DFT results

Al3In [Pm-3m] by r2SCAN meta-GGA (remark: doubtful: it includes the strain energy of another functional's geometry) → mixing enthalpy (reference states: Al and In, both in space group Fm3̄m) 172.5 meV atom⁻¹